Task: estimate the DFT-HSE06 result for cubic V₃P (Pm3̄n).
Answer: Hill shear modulus 145.1 GPa, E_VRH 361.7 GPa, second-order elastic constant C11 481.9 GPa, second-order elastic constant C12 116.3 GPa, second-order elastic constant C44 124.2 GPa and polycrystalline Poisson's ratio ν (Hill average) 0.247

Q: What does PET-OMAD-S (machine-learned potential) give for AgCuAl4 (P3m1)?
A: The Hill shear modulus is 28.78 GPa, the E_VRH is 78.07 GPa, the second-order elastic constant C11 is 133.6 GPa, the second-order elastic constant C12 is 67.12 GPa, the second-order elastic constant C13 is 66.43 GPa and the second-order elastic constant C33 is 147.3 GPa.

Q: What does MACE-MPA-0 (machine-learned potential) give for MgPt2Cd (I4/mmm)?
A: The Hill shear modulus is 54.91 GPa, the E_VRH is 144.5 GPa, the second-order elastic constant C11 is 188.8 GPa, the second-order elastic constant C12 is 97.20 GPa, the second-order elastic constant C13 is 109.6 GPa and the second-order elastic constant C33 is 168.7 GPa.

Q: What does PET-OMat-S (machine-learned potential) give for rhombohedral Ga₅PAs₃Sb (R3m)?
A: The Hill shear modulus is 36.87 GPa, the E_VRH is 91.04 GPa, the second-order elastic constant C11 is 110.4 GPa, the second-order elastic constant C12 is 32.31 GPa, the second-order elastic constant C13 is 26.61 GPa and the second-order elastic constant C33 is 122.7 GPa.

Q: What does MACE-MPA-0 (machine-learned potential) give for rhombohedral Ca₂BiNbO₆ (R3̄)?
A: The Hill shear modulus is 55.24 GPa, the E_VRH is 143.8 GPa, the second-order elastic constant C11 is 225.1 GPa, the second-order elastic constant C12 is 108.0 GPa, the second-order elastic constant C13 is 71.49 GPa and the second-order elastic constant C33 is 162.7 GPa.

Task: estimate the MACE-MPA-0 (machine-learned potential) result for tetragonal Ta₈Si₃Ge (P422).
Answer: Hill shear modulus 100.3 GPa, E_VRH 264.4 GPa, second-order elastic constant C11 384.6 GPa, second-order elastic constant C12 196.3 GPa, second-order elastic constant C13 182.9 GPa and second-order elastic constant C33 305.3 GPa

Q: What does PET-OMat-S (machine-learned potential) give for tetragonal LiIn₅ (P4/mmm)?
A: The Hill shear modulus is 8.16 GPa, the E_VRH is 22.62 GPa, the second-order elastic constant C11 is 50.96 GPa, the second-order elastic constant C12 is 24.27 GPa, the second-order elastic constant C13 is 26.74 GPa and the second-order elastic constant C33 is 40.02 GPa.

Task: estimate the Stillinger-Weber (force field) result for trigonal Cd₂Hg₂Se₃Te (P3m1).
Answer: Hill shear modulus 21.21 GPa, E_VRH 55.59 GPa, second-order elastic constant C11 77.78 GPa, second-order elastic constant C12 35.52 GPa, second-order elastic constant C13 32.30 GPa and second-order elastic constant C33 83.64 GPa

Q: What does DFT-PBEsol give for rhombohedral LiNa₂BiCl₆ (R3)?
A: The Hill shear modulus is 8.43 GPa, the E_VRH is 22.60 GPa, the second-order elastic constant C11 is 36.38 GPa, the second-order elastic constant C12 is 19.35 GPa and the second-order elastic constant C13 is 17.34 GPa.

Q: What does DFT-PBEsol give for tetragonal InGa₂AlP₄ (I4̄)?
A: The Hill shear modulus is 44.84 GPa, the E_VRH is 113.4 GPa, the second-order elastic constant C11 is 122.0 GPa, the second-order elastic constant C12 is 60.00 GPa and the second-order elastic constant C13 is 59.98 GPa.

Q: What does PET-OMat-S (machine-learned potential) give for tetragonal Fe₂CoGe (P4/mmm)?
A: The Hill shear modulus is 51.24 GPa, the E_VRH is 138.1 GPa, the second-order elastic constant C11 is 168.6 GPa, the second-order elastic constant C12 is 146.1 GPa, the second-order elastic constant C13 is 124.0 GPa and the second-order elastic constant C33 is 237.5 GPa.

Task: estimate the DFT-PBEsol result for triclinic Ru₃As₇P₅ (P1).
Answer: Hill shear modulus 86.82 GPa, E_VRH 214.5 GPa, maximum phonon frequency at Γ (simulation cell) 423.6 cm⁻¹, ΔH_mix relative to RuP₄ (P1̄) and RuAs₄ (P1̄) 32.86 meV per atom, polycrystalline Poisson's ratio ν (Hill average) 0.235 and polycrystalline longitudinal sound velocity 6.318 km s⁻¹

Task: estimate the PET-OMAD-S (machine-learned potential) result for BeCd2ZnSe4 (R3m).
Answer: Hill shear modulus 20.70 GPa, E_VRH 55.43 GPa, second-order elastic constant C11 82.54 GPa, second-order elastic constant C12 39.95 GPa, second-order elastic constant C13 40.26 GPa and second-order elastic constant C33 116.8 GPa

Q: What does SevenNet-0 (machine-learned potential) give for tetragonal SrCdIn₂Sn (I4mm)?
A: The Hill shear modulus is 2.99 GPa, the E_VRH is 8.71 GPa, the second-order elastic constant C11 is 33.79 GPa, the second-order elastic constant C12 is 30.39 GPa, the second-order elastic constant C13 is 30.69 GPa and the second-order elastic constant C33 is 42.43 GPa.

Q: What does DFT-PBEsol give for 3R beta-CuCNS (R3m)?
A: The Hill shear modulus is 17.41 GPa, the E_VRH is 47.36 GPa, the second-order elastic constant C11 is 61.34 GPa, the second-order elastic constant C12 is 35.16 GPa and the second-order elastic constant C13 is 39.23 GPa.

Task: estimate the AM05 result for cubic SrCaAgP (F4̄3m).
Answer: Hill shear modulus 26.38 GPa, E_VRH 66.52 GPa, second-order elastic constant C11 98.69 GPa, second-order elastic constant C12 20.18 GPa, second-order elastic constant C44 20.12 GPa and polycrystalline Poisson's ratio ν (Hill average) 0.261